[DFT (r2SCAN)] Zr₂Ti₄Co₃C₃ in C2/c, #15: electron occupation of the 4d subshell per zirconium atom = 3.0, occupied Zr 4d band center relative to the Fermi level = -2.65 eV, electron occupation of the 3d subshell per titanium atom = 2.9, occupied Ti 3d band center relative to the Fermi level = -2.51 eV, electron occupation of the 3d subshell per cobalt atom = 7.8, occupied Co 3d band center relative to the Fermi level = -2.35 eV
[DFT (r2SCAN)] Ca₆N₃ICl₂ in P3̄m1, #164: electron occupation of the 2p subshell per nitrogen atom = 4.9, N 2p-band center vs. VBM (occupied states) = -0.47 eV, electron occupation of the 5p subshell per iodine atom = 5.7, I 5p-band center vs. VBM (occupied states) = -2.96 eV, electron occupation of the 3p subshell per chlorine atom = 5.8, Cl 3p-band center vs. VBM (occupied states) = -4.79 eV
[r²SCAN+rVV10] ZnTlSb in Pnma, #62: electron occupation of the 3d subshell per zinc atom = 10, Zn 3d-band center vs. VBM (occupied states) = -7.36 eV, electron occupation of the 6s subshell per thallium atom = 1.8, Tl 6s-band center vs. VBM (occupied states) = -5.46 eV, electron occupation of the 6p subshell per thallium atom = 1.4, electron occupation of the 5s subshell per antimony atom = 1.7
[DFT (r2SCAN)] KIn₂F₇ in Immm, #71: electron occupation of the 2p subshell per fluorine atom = 5.7, F 2p-band center vs. VBM (occupied states) = -1.54 eV
[DFT (r2SCAN)] xenotime-type HoAsO₄: electron occupation of the 2p subshell per oxygen atom = 4.9, O 2p-band center vs. VBM (occupied states) = -2.00 eV
[DFT (r2SCAN)] Na5Ca2Al(PO4)4 in Cc: electron occupation of the 3p subshell per aluminum atom = 0.7, Al 3p-band center vs. VBM (occupied states) = -4.85 eV, electron occupation of the 3p subshell per phosphorus atom = 1.1, P 3p-band center vs. VBM (occupied states) = -4.71 eV, electron occupation of the 2p subshell per oxygen atom = 5.1, O 2p-band center vs. VBM (occupied states) = -2.48 eV
[r²SCAN+rVV10] ordered Sr₀.₂₅Ca₀.₇₅Se in P4/mmm, #123: electron occupation of the 4p subshell per selenium atom = 5.4, Se 4p-band center vs. VBM (occupied states) = -1.45 eV
[DFT (r2SCAN)] Hf₆PtBi₂ in P6̄2m, #189: electron occupation of the 6p subshell per bismuth atom = 3.5, occupied Bi 6p band center relative to the Fermi level = -3.97 eV